reaction Mo(CO)₂(NO)(g) + e⁻ → Mo(CO)₂⁺(g) + NO(g) + 2e⁻
functional: PBE0-D3(BJ)//ωB97X-D3(BJ)
remark: not checked against measurements
thermochemical threshold energy at 0 K: 9.90 eV

gas-phase dissociative electron attachment e⁻ + AlMe2(CH2tBu) → AlMe2⁻ + CH2tBu
functional: B2GP-PLYP-D3(BJ)//ωB97X-D3(BJ)
remark: not checked against measurements
thermochemical threshold energy at 0 K: 2.51 eV

gas-phase dissociative electron attachment e⁻ + PMe2(NHtBu) → PMe2 + NHtBu⁻
functional: ωB97M-V//ωB97X-D3(BJ)
remark: not checked against measurements
thermochemical threshold energy at 0 K: 2.55 eV

gas-phase dissociative electron attachment e⁻ + MoCpCl(CO)3 → MoCl(CO)3 + Cp⁻
functional: B2GP-PLYP-D3(BJ)//ωB97X-D3(BJ)
remark: not checked against measurements
thermochemical threshold energy at 0 K: 1.82 eV

the gas-phase dissociative electron attachment e⁻ + SiH3(SH) → SiH2(SH) + H⁻
functional: B2GP-PLYP-D3(BJ)//ωB97X-D3(BJ)
remark: not checked against measurements
thermochemical threshold energy at 0 K: 3.22 eV

the gas-phase dissociative ionization e⁻ + BrF → Br + F⁺ + 2 e⁻
functional: ωB97M-V//ωB97X-D3(BJ)
remark: not checked against measurements
thermochemical threshold energy at 0 K: 19.92 eV

gas-phase dissociative electron attachment e⁻ + Ti(NH2)2(NMe2)2 → Ti(NH2)2(NMe2)⁻ + NMe2
functional: ωB97M-V//ωB97X-D3(BJ)
remark: not checked against measurements; a ground state's spin is unsure; spin-contaminated
thermochemical threshold energy at 0 K: 3.17 eV

gas-phase dissociative ionization e⁻ + EtCOMe → CH3CHC(O)CH3⁺ (rearranged) + H + 2 e⁻, parent molecule: 2-butanone
functional: r²SCAN-D4//ωB97X-D3(BJ)
thermochemical threshold energy at 0 K: 10.66 eV

gas-phase EI fragmentation pathway InH₂(NH₃) + e⁻ → InH(NH₃) + H⁺ + 2e⁻
functional: B2GP-PLYP-D3(BJ)//ωB97X-D3(BJ)
remark: not checked against measurements
thermochemical threshold energy at 0 K: 15.09 eV

reaction HCOOH(g) + e⁻ → HCO⁺(g) + OH(g) + 2e⁻, parent molecule: formic acid
functional: B2GP-PLYP-D3(BJ)//ωB97X-D3(BJ)
remark: this method's mean absolute error is over its lab check's limit
thermochemical threshold energy at 0 K: 12.74 eV

gas-phase dissociative ionization e⁻ + AsH2(OMe) → AsH(OMe) + H⁺ + 2 e⁻
functional: B2GP-PLYP-D3(BJ)//ωB97X-D3(BJ)
remark: not checked against measurements
thermochemical threshold energy at 0 K: 16.45 eV

gas-phase dissociative ionization e⁻ + GaMe(NMe2) → Ga(NMe2) + CH3⁺ + 2 e⁻
functional: r²SCAN-D4//ωB97X-D3(BJ)
remark: not checked against measurements
thermochemical threshold energy at 0 K: 11.25 eV

gas-phase dissociative ionization e⁻ + GeMe3(CH2tBu) → GeMe2(CH2tBu)⁺ + CH3 + 2 e⁻
functional: B2GP-PLYP-D3(BJ)//ωB97X-D3(BJ)
remark: not checked against measurements
thermochemical threshold energy at 0 K: 9.34 eV

gas-phase dissociative electron attachment e⁻ + AlMe2(SMe) → AlMe2⁻ + SMe
functional: CCSD(T)//ωB97X-D3(BJ)
remark: not checked against measurements
thermochemical threshold energy at 0 K: 2.99 eV

the gas-phase dissociative ionization e⁻ + YI → Y + I⁺ + 2 e⁻
functional: PBE0-D3(BJ)//ωB97X-D3(BJ)
remark: not checked against measurements; includes a large, rough spin-orbit shift; an atom's spin-orbit lowering may be too small
thermochemical threshold energy at 0 K: 13.96 eV

gas-phase dissociative ionization e⁻ + TiH(NHMe)3 → TiH(NHMe)2 + NHMe⁺ (rearranged) + 2 e⁻
functional: PBE0-D3(BJ)//ωB97X-D3(BJ)
remark: not checked against measurements
thermochemical threshold energy at 0 K: 9.60 eV